DFT results

O₁₁PU₂V [No. 119] by GGA-PBEsol => magnetic moment 0.0 μB per atom
O₃PbTi [No. 148] by r²SCAN+rVV10 => shear modulus 30.5 GPa, Young's modulus 75.3 GPa; vs measured: O3PbTi (P4mm): Young's modulus = 81 GPa (298 K)
BaO₅Sr₄ [No. 87] by GGA-PBEsol => mean linear thermal expansion at 300 K in the full quasi-harmonic approximation by PBEsol 14.8 10⁻⁶/K, share of the other modes' expansion at 300 K that stiffening modes cancel, by PBEsol 0.0 %
α-HgS by r²SCAN => shear modulus 11 GPa, Young's modulus 28 GPa
cubic InSc₃ by r²SCAN => density 4.48 g/cm³, energy above competing phases 17 meV/atom, cohesive energy 3.98 eV/atom, states at Fermi level 0.60 per eV per atom; vs measured: InSc3 (hexagonal, P63/mmc): density = 4.38 g/cm³
Mg₅Rh₃Sb [No. 42] by r²SCAN => magnetic moment 0.0 μB per atom
Ba₂CuFeS₄ [No. 2] by r²SCAN => density 4.30 g/cm³, energy above competing phases 72 meV/atom, cohesive energy 4.47 eV/atom, states at Fermi level 0.32 per eV per atom
half-Heusler PtSnTh by r²SCAN with spin-orbit coupling => split-off energy of the valence edge in r2SCAN 0.561 eV, spin splitting at the valence edge in r2SCAN 592 meV, spin splitting at the conduction edge in r2SCAN 1 meV, valley splitting of the valence edge in r2SCAN 592 meV